First-principles data

Calculations on the (110) MgYAu2 surface in No. 123 (4.8 Å film) with WC (remark: doubtful) yield an average DOS within approximately ±0.2 eV of the Fermi level of 0.815 states/eV per atom. Calculations on BaAgBiTe3 in No. 11 with PET-OMat-S+D3(BJ) (machine-learned potential) (remark: without LO-TO splitting) yield a highest-frequency Γ mode without LO–TO splitting of 126 cm^-1. Calculations on Pb2SSe in No. 69 with r2SCAN yield an atomic volume of 28.1 Å^3/atom. Calculations on SrAuP in No. 198 with HSEsol yield a calculated energy gap of 1.12 eV. Calculations on CmCdO2 in No. 123 with LDA+U+SOC (remark: doubtful) yield an average DOS within approximately ±0.4 eV of the Fermi level of 0.272 states/eV per atom. With PBEsol, we obtain for the (010) surface of PbSnS2 in C2/m (16.4 Å film) (remark: doubtful: the cells may differ in a second way, such as a distortion that only some of them made, so their differences needn't come from the stated change) an IP of 4.28 eV. With HISS, we obtain for the (10-10) CdSnS2 surface in No. 186 (14.1 Å film) (remark: doubtful: it includes the strain energy of another functional's geometry) a surface energy per unit area of 0.10 J/m². Calculations on platinum-site iridium (next to 6 Al, 2 Ni and 4 Pt) in Pt3NiAl2 in No. 12 (1 in 18) with r²SCAN+SOC yield an average DOS within approximately ±0.4 eV of the Fermi level of 0.416 states/eV per atom. Calculations on strontium-site sodium in SrFe2OSe2 in No. 59 (1 in 4) with r2SCAN (remark: not the ground state) yield a total spin moment ms of the cell of 33 μ_B and a largest local spin magnetic moment μ_spin of 3.387 μ_B. With r2SCAN, we obtain for Si substituting for P (site 2 of 2) in GaAl5N4P2 in Cm (1 in 8) a lattice parameter along the a axis of 17.90 Å, a b-axis lattice constant of 3.316 Å, a unit-cell parameter c of 5.419 Å, a mean dopant-site bond length (CN = 4) of 2.361 Å and a relative variation of the volume per atom of 0.231 %. With MVS, we obtain for phosphorus-site arsenic in copper thiophosphate (Cu3PS4) in No. 121 (1 in 4) a threshold energy for strong absorption (10 per micrometer) of 2.013 eV, an optical reflectivity at a wavelength of 589 nm of 31.74 %, a n(589 nm) of 3.436, an imaginary part of the refractive index at 589 nm of 0.676, a n(193 nm) of 2.204 and an imaginary part of the refractive index at 193 nm of 1.475. With r2SCAN, we obtain for palladium-site silver in C11b Ti2Pd (1 in 9) an average DOS within approximately ±0.4 eV of the Fermi level of 0.709 states/eV per atom. Calculations on Sr4CaB3PN5 in Pm (far pair) with r2SCAN yield a closest separation of the P atom pair of 4.444 Å. Calculations on Co substituting for Ir in IrRh in R-3m (1 in 16) with HSE06 (remark: doubtful: it includes the strain energy of another functional's geometry) yield an energy of substitution of -0.43 eV. With PBEsol, we obtain for germanium-site palladium in magnesium germanium arsenide (MgGeAs2) in No. 122 (1 in 8) a calculated E_gap (HOMO-LUMO) of 0.000 eV. Calculations on Sr substituting for Cd in chalcopyrite CdSiAs2 in I-42d (1 in 8) with LDA yield a calculated largest gap near EF of 0.389 eV and a calculated E_gap (HOMO-LUMO) of 0.389 eV. In experiments on undoped CdSiAs2 (I-42d), the band gap is 1.6 eV. With MACE-MPA-0+D3(BJ) (machine-learned potential), we obtain for Bi2S2Se in No. 166 an elastic stiffness coefficient c44 of 15.48 GPa and a Poisson's ratio (Hill) of 0.272. With r2SCAN, we obtain for neutral antisite lanthanum on the potassium sublattice in KLaFe2O6 in No. 123 (40-atom cell, from the pure elements) (remark: doubtful) an E_form of -6.47 eV. With r2SCAN, we obtain for the (10-10) Ba2TiMnSe6 surface in No. 164 (6.0 Å film) (remark: not the ground state) a magnetic moment per atom of 0.27 μ_B/atom. Calculations on F substituting for O in BaP2O4H4 in Ccce (1 in 16) with r²SCAN+D3(BJ) yield a total spin moment ms of the cell of 1 μ_B and a largest local spin magnetic moment μ_spin of 0.152 μ_B. With AM05, we obtain for a neutral vacancy on the tantalum sublattice in TiTaGe in No. 157 (27-atom cell) an average DOS within approximately ±0.4 eV of the Fermi level of 0.624 states/eV per atom. Calculations on a neutral Co vacancy in CoZnSb in F-43m (24-atom cell) with r2SCAN yield an average DOS within approximately ±0.4 eV of the Fermi level of 0.670 states/eV per atom. Calculations on CoNiCuAl in No. 216 with r2SCAN yield a lattice parameter along the a axis of 5.628 Å. Calculations on copper-site silver in LaNi4Cu in No. 216 (1 in 4) with HSEsol yield an average DOS within approximately ±0.4 eV of the Fermi level of 0.567 states/eV per atom. With r2SCAN, we obtain for zinc-site cadmium in BaZn2Bi2 in No. 164 (1 in 12) a lattice parameter along the a axis of 4.730 Å, a unit-cell parameter c of 8.122 Å, a mean dopant-site bond length (CN = 4) of 2.942 Å and a relative variation of the volume per atom of 1.021 %. Calculations on a neutral vacancy on the titanium sublattice in CrTiHfN3 in No. 156 (24-atom cell) with r2SCAN (remark: not the ground state) yield an average outward displacement of the defect's nearest neighbors of 0.091 Å and a max. displacement of host atoms of 0.118 Å. Calculations on the (100) YPt2Cu surface in No. 139 (8.2 Å film) with HSE06 yield a calculated energy gap of 0.00 eV. With r2SCAN, we obtain for TaSiC2 in P-4m2 an average DOS within approximately ±0.4 eV of the Fermi level of 0.254 states/eV per atom. With LDA, we obtain for a sheet of InGaTe2 in P-3m1 (2 layers) a calculated smallest valence-to-conduction band gap at the same k-point of 0.875 eV. Calculations on the (110) Sc3BC3 surface in No. 123 (7.0 Å film) with HSE06 (remark: doubtful: it includes the strain energy of another functional's geometry) yield a surface energy per unit area of 1.20 J/m². With optPBE-vdW, we obtain for Hf3Te2 in No. 139 an average DOS within approximately ±0.4 eV of the Fermi level of 0.623 states/eV per atom. Calculations on La2Ta4Si3GeC2 in No. 107 with PET-MAD-S 1.6 (machine-learned potential) yield a shear sound speed (polycrystalline) of 2.996 km s⁻¹ and a Debye temperature derived from elastic moduli of 381.1 K.